DFT results

SevenNet-0 (machine-learned potential) predicts that Au2Ag8In (C2/m) has an E_form of 0.0 eV per atom.

r2SCAN meta-GGA predicts that Mg at the Zn position in CuZn2P2O8 (P-1) (1 out of 4) has a net spin magnetisation per cell of 2 μB and a largest atomic spin magnetic moment of 0.704 μB.

HSE06 hybrid DFT predicts that the (110) surface plane of La2InGa (Fm-3m) (13.5-Å-thick slab) has a WF of 3.2 eV.

B1WC gives a neutral K vacancy in K2Pb2O3 (I213) (28-atom cell) a calculated highest occupied to lowest unoccupied eigenvalue gap of 0.000 eV.

PET-MAD-S 1.6 (machine-learned potential) predicts that Mg3Y3Pd2Au (P-62m) has a bulk elastic modulus of 68 GPa.

HSE06 hybrid DFT predicts that the (101) surface of Ba2Sr4Bi3O2 (I4/mmm) (14.9 Å film) (remark: doubtful: it includes the strain energy of another functional's geometry) has an E_surf of 0.5 J m⁻².

r2SCAN meta-GGA predicts that Ta2NbSi3C6 (P3m1) has a unit cell dimension a of 3.212 Å and a c lattice constant of 16.39 Å.

DFT-LDA gives the (010) surface of FeCo5Al6 (Cmmm) (12.0 Å film) (remark: doubtful: it includes the strain energy of another functional's geometry) an E_surf of 2.7 J m⁻².

PET-MAD-S 1.6 (machine-learned potential) predicts that a neutral Al-on-Cu antisite (next to 8 Pt and 4 Ru) in RuPt4Cu2Al (P4/mmm) (32-atom cell, from the pure elements) has a formation enthalpy of -2.1 eV.

DFT (PBEsol) gives Co2ZnSi (Fm-3m) a lowest zone-centre optic mode frequency (negative when imaginary) of 232.5 cm⁻¹.

r2SCAN meta-GGA predicts that La4AgIn (P4/mmm) has an E_form of -0.3 eV per atom.

WC gives the (010) surface plane of Sc3NiZn2 (Cmmm) (13.7-Å-thick slab) (remark: doubtful: it includes the strain energy of another functional's geometry) an E_surf of 1.5 J m⁻².

HSE06 hybrid DFT predicts that the (010) surface plane of Cd3Zn2S3Te2 (Cm) (6.3-Å-thick slab) has an ionisation energy of 6.2 eV.

r2SCAN meta-GGA gives Ag at the Rh position (site 2 of 2) in Ir5Rh3 (P4/mmm) (x_Ag = 16.7%) a density of states N(E) averaged over approximately E_F ± 0.4 eV of 1.086 states/eV per atom.

LAK gives Ti2VIr (Fm-3m) a density of states N(E) averaged over approximately E_F ± 0.4 eV of 0.652 states/eV per atom, a spin polarization around the Fermi energy of -78.01 % and a largest atomic spin magnetic moment of 2.005 μB.

TM gives the (010) surface plane of Sc3SiSe2 (C2/c) (11.4-Å-thick slab) (remark: doubtful: it includes the strain energy of another functional's geometry) an E_surf of 1.7 J m⁻².

r2SCAN+SOC gives Zr2MoGe6 (C222) a density of states N(E) averaged over approximately E_F ± 0.2 eV of 0.264 states/eV per atom.

revTPSS predicts that a neutral Pt-site vacancy in W2Ir5Pt (Amm2) (32 atoms per supercell) has a density of states N(E) averaged over approximately E_F ± 0.4 eV of 0.626 states/eV per atom.

MEAM (force field) predicts that PdNi3 (P4/mmm) has a bulk elastic modulus of 187 GPa.

r2SCAN+D3(BJ)+SOC gives the (11-20) surface plane of TiPo (P6_3/mmc) (5.6-Å-thick slab) a WF of 3.8 eV.

r2SCAN+SOC gives a neutral Mg-site vacancy (site 3 of 4) in Ca3Mg7Ag4 (C2/m) (42 atoms per supercell) a density of states N(E) averaged over approximately E_F ± 0.4 eV of 0.491 states/eV per atom.

PBEsol+DMFT predicts that MAX-phase Ti2AlN has a largest paramagnetic-state d-shell local moment at long times of 0.068 μB and a largest instantaneous d-electron local moment of 1.553 μB.

v2-sregTM gives CaLa4N4 (I4/m) a calculated VBM–CBM gap of 0.0 eV.

DSH predicts that Rb2TeBr4I2 (I4/m) has a calculated VBM–CBM gap of 3.0 eV.